First-principles data

Task: estimate the PBE0-D3(BJ) result for the gas-phase reaction SiH3(hmds) → SiH3 + hmds (hmds: bis(trimethylsilyl)amido).
Answer: Si-L bond length in the reactant (L = leaving ligand, bound through N) 1.730 Å, cumulative Wiberg-Mayer bond order of the leaving ligand to the remaining fragment 0.88, relaxed force constant of the dissociating bond 393 N/m, Σq_Bader over the atoms of the leaving ligand, reactant state -0.77 e and D$_e$ to unrelaxed fragments 458 kJ mol⁻¹

Q: What does PBE0-D3(BJ) give for the gas-phase reaction SiCl3(NSi2H6) → SiCl3 + NSi2H6 (NSi2H6: disilylamido)?
A: The Si-L bond length in the reactant (L = leaving ligand, bound through N) is 1.691 Å, the cumulative Wiberg-Mayer bond order of the leaving ligand to the remaining fragment is 0.86, the relaxed force constant of the dissociating bond is 450 N/m, the Σq_Bader over the atoms of the leaving ligand, reactant state is -0.75 e and the D$_e$ to unrelaxed fragments is 487 kJ mol⁻¹.

Task: estimate the PBE0-D3(BJ) result for the gas-phase reaction SiMe3(NSi2H6) → SiMe3 + NSi2H6 (NSi2H6: disilylamido).
Answer: Si-L bond length in the reactant (L = leaving ligand, bound through N) 1.755 Å, cumulative Wiberg-Mayer bond order of the leaving ligand to the remaining fragment 0.81, relaxed force constant of the dissociating bond 347 N/m, Σq_Bader over the atoms of the leaving ligand, reactant state -0.80 e and D$_e$ to unrelaxed fragments 488 kJ mol⁻¹

Task: estimate the PBE0-D3(BJ) result for the gas-phase reaction Si(NEt2)(OMe)3 → Si(OMe)3 + NEt2.
Answer: Si-L bond length in the reactant (L = leaving ligand, bound through N) 1.698 Å, cumulative Wiberg-Mayer bond order of the leaving ligand to the remaining fragment 0.85, relaxed force constant of the dissociating bond 460 N/m, Σq_Bader over the atoms of the leaving ligand, reactant state -0.77 e and D$_e$ to unrelaxed fragments 439 kJ mol⁻¹

Q: What does PBE0-D3(BJ) give for the gas-phase reaction SiMe3(NMe2) → SiMe3 + NMe2?
A: The Si-L bond length in the reactant (L = leaving ligand, bound through N) is 1.735 Å, the cumulative Wiberg-Mayer bond order of the leaving ligand to the remaining fragment is 0.84, the relaxed force constant of the dissociating bond is 375 N/m, the Σq_Bader over the atoms of the leaving ligand, reactant state is -0.79 e and the D$_e$ to unrelaxed fragments is 390 kJ mol⁻¹.

Task: estimate the PBE0-D3(BJ) result for the gas-phase reaction SiH2(NHtBu)2 → SiH2(NHtBu) + NHtBu.
Answer: Si-L bond length in the reactant (L = leaving ligand, bound through N) 1.719 Å, cumulative Wiberg-Mayer bond order of the leaving ligand to the remaining fragment 0.87, relaxed force constant of the dissociating bond 406 N/m, Σq_Bader over the atoms of the leaving ligand, reactant state -0.78 e and D$_e$ to unrelaxed fragments 419 kJ mol⁻¹

Q: What does PBE0-D3(BJ) give for the gas-phase reaction SiCl4(NHMe2) → SiCl4 + HNMe2?
A: The Si-L bond length in the reactant (L = leaving ligand, bound through N) is 2.128 Å, the cumulative Wiberg-Mayer bond order of the leaving ligand to the remaining fragment is 0.40, the relaxed force constant of the dissociating bond is 50 N/m, the Σq_Bader over the atoms of the leaving ligand, reactant state is 0.07 e and the D$_e$ to unrelaxed fragments is 148 kJ mol⁻¹.

Task: estimate the PBE0-D3(BJ) result for the gas-phase reaction Si(NH2)(NMe2)3 → Si(NH2)(NMe2)2 + NMe2.
Answer: Si-L bond length in the reactant (L = leaving ligand, bound through N) 1.721 Å, cumulative Wiberg-Mayer bond order of the leaving ligand to the remaining fragment 0.81, relaxed force constant of the dissociating bond 412 N/m, Σq_Bader over the atoms of the leaving ligand, reactant state -0.80 e and D$_e$ to unrelaxed fragments 414 kJ mol⁻¹

Task: estimate the PBE0-D3(BJ) result for the gas-phase reaction SiH3(NsBu2) → SiH3 + NsBu2.
Answer: Si-L bond length in the reactant (L = leaving ligand, bound through N) 1.716 Å, cumulative Wiberg-Mayer bond order of the leaving ligand to the remaining fragment 0.90, relaxed force constant of the dissociating bond 427 N/m, Σq_Bader over the atoms of the leaving ligand, reactant state -0.77 e and D$_e$ to unrelaxed fragments 386 kJ mol⁻¹

Q: What does PBE0-D3(BJ) give for the gas-phase reaction Si(NH2)(NMe2)3 → Si(NMe2)3 + NH2?
A: The Si-L bond length in the reactant (L = leaving ligand, bound through N) is 1.719 Å, the cumulative Wiberg-Mayer bond order of the leaving ligand to the remaining fragment is 0.84, the relaxed force constant of the dissociating bond is 383 N/m, the Σq_Bader over the atoms of the leaving ligand, reactant state is -0.79 e and the D$_e$ to unrelaxed fragments is 469 kJ mol⁻¹.

Task: estimate the PBE0-D3(BJ) result for the gas-phase reaction SiH3(NHtBu) → SiH3 + NHtBu.
Answer: Si-L bond length in the reactant (L = leaving ligand, bound through N) 1.718 Å, cumulative Wiberg-Mayer bond order of the leaving ligand to the remaining fragment 0.91, relaxed force constant of the dissociating bond 405 N/m, Σq_Bader over the atoms of the leaving ligand, reactant state -0.77 e and D$_e$ to unrelaxed fragments 407 kJ mol⁻¹

Q: What does PBE0-D3(BJ) give for the gas-phase reaction Si(NHtBu)(OMe)3 → Si(OMe)3 + NHtBu?
A: The Si-L bond length in the reactant (L = leaving ligand, bound through N) is 1.695 Å, the cumulative Wiberg-Mayer bond order of the leaving ligand to the remaining fragment is 0.87, the relaxed force constant of the dissociating bond is 455 N/m, the Σq_Bader over the atoms of the leaving ligand, reactant state is -0.76 e and the D$_e$ to unrelaxed fragments is 464 kJ mol⁻¹.

Task: estimate the PBE0-D3(BJ) result for the gas-phase reaction Si(NMe2)3(NEt2) → Si(NMe2)3 + NEt2.
Answer: Si-L bond length in the reactant (L = leaving ligand, bound through N) 1.725 Å, cumulative Wiberg-Mayer bond order of the leaving ligand to the remaining fragment 0.82, relaxed force constant of the dissociating bond 406 N/m, Σq_Bader over the atoms of the leaving ligand, reactant state -0.78 e and D$_e$ to unrelaxed fragments 426 kJ mol⁻¹

Task: estimate the PBE0-D3(BJ) result for the gas-phase reaction Si(NMe2)(OH)3 → Si(OH)3 + NMe2.
Answer: Si-L bond length in the reactant (L = leaving ligand, bound through N) 1.697 Å, cumulative Wiberg-Mayer bond order of the leaving ligand to the remaining fragment 0.84, relaxed force constant of the dissociating bond 446 N/m, Σq_Bader over the atoms of the leaving ligand, reactant state -0.77 e and D$_e$ to unrelaxed fragments 425 kJ mol⁻¹

Q: What does PBE0-D3(BJ) give for the gas-phase reaction SiF3(NSi2H6) → SiF3 + NSi2H6 (NSi2H6: disilylamido)?
A: The Si-L bond length in the reactant (L = leaving ligand, bound through N) is 1.681 Å, the cumulative Wiberg-Mayer bond order of the leaving ligand to the remaining fragment is 0.87, the relaxed force constant of the dissociating bond is 487 N/m, the Σq_Bader over the atoms of the leaving ligand, reactant state is -0.75 e and the D$_e$ to unrelaxed fragments is 521 kJ mol⁻¹.

Q: What does PBE0-D3(BJ) give for the gas-phase reaction SiCl3(hmds) → SiCl3 + hmds (hmds: bis(trimethylsilyl)amido)?
A: The Si-L bond length in the reactant (L = leaving ligand, bound through N) is 1.688 Å, the cumulative Wiberg-Mayer bond order of the leaving ligand to the remaining fragment is 0.92, the relaxed force constant of the dissociating bond is 451 N/m, the Σq_Bader over the atoms of the leaving ligand, reactant state is -0.73 e and the D$_e$ to unrelaxed fragments is 491 kJ mol⁻¹.

Q: What does PBE0-D3(BJ) give for the gas-phase reaction SiH3(NHMe) → SiH3 + NHMe?
A: The Si-L bond length in the reactant (L = leaving ligand, bound through N) is 1.716 Å, the cumulative Wiberg-Mayer bond order of the leaving ligand to the remaining fragment is 0.91, the relaxed force constant of the dissociating bond is 408 N/m, the Σq_Bader over the atoms of the leaving ligand, reactant state is -0.78 e and the D$_e$ to unrelaxed fragments is 404 kJ mol⁻¹.

Q: What does PBE0-D3(BJ) give for the gas-phase reaction Si(NH2)3(NMe2) → Si(NH2)2(NMe2) + NH2?
A: The Si-L bond length in the reactant (L = leaving ligand, bound through N) is 1.721 Å, the cumulative Wiberg-Mayer bond order of the leaving ligand to the remaining fragment is 0.83, the relaxed force constant of the dissociating bond is 387 N/m, the Σq_Bader over the atoms of the leaving ligand, reactant state is -0.79 e and the D$_e$ to unrelaxed fragments is 477 kJ mol⁻¹.